With r2SCAN+rVV10, we obtain for tetragonal Pr1 Sb1 Te1 [#129] a magnetic moment per atom of 0.66 Bohr magnetons per atom.
With DFT (PBEsol), we obtain for quaternary Heusler VFeCoAl (1 1 0) (slab thickness = 4.0 Å) an avg. NN distance r_NN of 2.278 angstrom, a film thickness (nucleus to nucleus) of 2.450 angstrom and a min. internuclear distance of 2.190 angstrom.
With HSE06 hybrid DFT, we obtain for monoclinic Gd2 Lu1 O6 Sc1 [#14] (remark: doubtful: it includes the strain energy of another functional's geometry) a GdScO3–GdLuO3 mixing energy (Pnma endmembers as reference) of 6.260 meV atom⁻¹.
With HSE06@PBE, we obtain for a sheet of orthorhombic aluminum oxide chloride [#59] (1-layer slab) a theoretical band gap of 7.50 eV.
Calculations on a neutral arsenic-on-indium antisite defect (next to 3 As and 1 Sb) in rhombohedral As2 Ga1 In3 Sb2 [#160] (32-atom supercell) with DFT (PBE) (remark: doubtful) yield a net magnetic moment of the simulation cell (spin only) of 0.126 μB and a max. atomic spin moment m_s of 0.013 μB.
With DFT (PBE), we obtain for a substitutional vanadium impurity at the cadmium site in tetragonal ordered CdTe0.5Se0.5 [#115] (1 of 16 replaced) an energy of substitution of 1.09 eV.
Calculations on a substitutional silicon impurity at the antimony site in trigonal Al1 As2 In2 Sb1 [#156] ((0001) biaxial strain ε_∥ = -1.6% (ordered-cell indexing), 1 of 4 sublattice sites) with HSE06 hybrid DFT yield a theoretical energy gap between occupied and unoccupied states of 0.000 eV.
Calculations on triclinic Ga3 In1 P3 Sb1 [#1] with revTPSS yield a volume per atom of 23.6 Å³/atom.